Computed values

monoclinic Al6ZnAs4Se4 (Pm, no. 6), beryllium at the aluminum position by the study of a defect (r2SCAN+rVV10, against HSE06's band edges) => formation energy of the defect with the Fermi level at mid-gap, under growth conditions that favour it 0.22 eV
orthorhombic HfCaO3 (Pnma, no. 62), hydrogen interstitial by the study of a defect (r2SCAN, against HSE06's band edges) => formation energy of the defect with the Fermi level at mid-gap, under growth conditions that favour it 1.13 eV
orthorhombic Ga5As3S3 (Pna2_1, no. 33), germanium at the arsenic position by the study of a defect (r2SCAN+rVV10, against HSE06's band edges, with one trapped carrier's self-interaction removed) => formation energy of the defect with the Fermi level at mid-gap, under growth conditions that favour it 0.73 eV
trigonal Be2MgTe2Se (P3m1, no. 156), hydrogen interstitial by the study of a defect (r2SCAN+rVV10, against HSE06's band edges) => formation energy of the defect with the Fermi level at mid-gap, under growth conditions that favour it 0.98 eV
trigonal Y6Ge2RuS14 (P3, no. 143), hydrogen interstitial by the study of a defect (r2SCAN, against HSE06's band edges) => formation energy of the defect with the Fermi level at mid-gap, under growth conditions that favour it 1.43 eV
rhombohedral DyTlSe2 (R-3m, no. 166), hydrogen interstitial by the study of a defect (r2SCAN+rVV10, against HSE06's band edges) => formation energy of the defect with the Fermi level at mid-gap, under growth conditions that favour it 1.40 eV, H⁺ interstitial formation energy at the valence band edge 1.75 eV
rhombohedral Sr2PBr (R-3m, no. 166), rubidium at the strontium position by the study of a defect (r2SCAN+rVV10, against HSE06's band edges, with one trapped carrier's self-interaction removed) => formation energy of the defect with the Fermi level at mid-gap, under growth conditions that favour it 1.31 eV
La2Zn2O2Te2Se (I-4m2), As on Se's site by the study of a defect (r2SCAN, against HSE06's band edges) => formation energy of the defect with the Fermi level at mid-gap, under growth conditions that favour it -0.31 eV
AlNdO3 perovskite (R-3c, no. 167), nickel interstitial by the study of a defect (r2SCAN, against HSE06's band edges) => formation energy of the defect with the Fermi level at mid-gap, under growth conditions that favour it 4.75 eV, mid-gap formation enthalpy ΔH_f of the Ni interstitial (Δμ_Ni = 0 relative to the element) 4.75 eV
AgCu2TaTe4 (P-42m), interstitial H by the study of a defect (r2SCAN+rVV10, against HSE06's band edges) => formation energy of the defect with the Fermi level at mid-gap, under growth conditions that favour it 1.79 eV
orthorhombic Be5Sb2Te4 (Pnma, no. 62), hydrogen interstitial by the study of a defect (r2SCAN+rVV10, against HSE06's band edges) => formation energy of the defect with the Fermi level at mid-gap, under growth conditions that favour it 1.75 eV
orthorhombic SiAs2 (Pbam), interstitial H by the study of a defect (r2SCAN+rVV10, against HSE06's band edges) => formation energy of the defect with the Fermi level at mid-gap, under growth conditions that favour it 1.68 eV
Zn3BeTe4 (R3m), interstitial H by the study of a defect (r2SCAN+rVV10, against HSE06's band edges) => formation energy of the defect with the Fermi level at mid-gap, under growth conditions that favour it 1.08 eV
Zr2O2SeS (P4/nmm), interstitial H by the study of a defect (r2SCAN+rVV10, against HSE06's band edges) => formation energy of the defect with the Fermi level at mid-gap, under growth conditions that favour it 2.05 eV
tetragonal AlZn4Cd2CuS8 (P-42m, no. 111), lithium at the zinc position by the study of a defect (r2SCAN, against HSE06's band edges, with one trapped carrier's self-interaction removed) => formation energy of the defect with the Fermi level at mid-gap, under growth conditions that favour it 0.17 eV
Zn2Be8PoTe9 (Pm), interstitial H by the study of a defect (r2SCAN+rVV10, against HSE06's band edges) => formation energy of the defect with the Fermi level at mid-gap, under growth conditions that favour it 1.28 eV
orthorhombic AlZn2LiS4 (Pmn2_1, no. 31), phosphorus at the sulfur position by the study of a defect (r2SCAN, against HSE06's band edges) => formation energy of the defect with the Fermi level at mid-gap, under growth conditions that favour it 1.11 eV
monoclinic Be16NiSi16As32 (P2, no. 3), hydrogen interstitial by the study of a defect (r2SCAN, against HSE06's band edges) => formation energy of the defect with the Fermi level at mid-gap, under growth conditions that favour it 1.72 eV
tetragonal Cd3Mg4Se2S5 (I-4m2, no. 119), nitrogen at the selenium position by the study of a defect (r2SCAN, against HSE06's band edges, with one trapped carrier's self-interaction removed) => formation energy of the defect with the Fermi level at mid-gap, under growth conditions that favour it 2.72 eV
tetragonal ordered BeTe0.25Se0.75 (I-42m, no. 121), arsenic at the selenium position by the study of a defect (r2SCAN, against HSE06's band edges, with one trapped carrier's self-interaction removed) => formation energy of the defect with the Fermi level at mid-gap, under growth conditions that favour it 0.34 eV
hexagonal BeTe (P6_3mc, no. 186), hydrogen interstitial by the study of a defect (r2SCAN, against HSE06's band edges) => formation energy of the defect with the Fermi level at mid-gap, under growth conditions that favour it 1.79 eV
rhombohedral Mg3CaO4 (R-3m, no. 166), copper interstitial by the study of a defect (r2SCAN, against HSE06's band edges) => formation energy of the defect with the Fermi level at mid-gap, under growth conditions that favour it 5.42 eV, mid-gap formation enthalpy ΔH_f of the Cu interstitial (Δμ_Cu = 0 relative to the element) 5.42 eV
Li5Ag5Sc6In4O20 (C2/m), Cd on In's site by the study of a defect (r2SCAN, against HSE06's band edges) => formation energy of the defect with the Fermi level at mid-gap, under growth conditions that favour it -0.02 eV
hexagonal Ga7Zn3Ge3N13 (P6_3, no. 173), carbon at the nitrogen position by the study of a defect (r2SCAN, against HSE06's band edges) => formation energy of the defect with the Fermi level at mid-gap, under growth conditions that favour it 1.00 eV